## PtCo3GeS2 (R-3m)
GGA-PBEsol results
electronic density of states near the Fermi level (within about 0.2 eV): 0.866 states/eV per atom
spin polarization near the Fermi level: -1.91 %
maximum local spin moment: 0.741 μB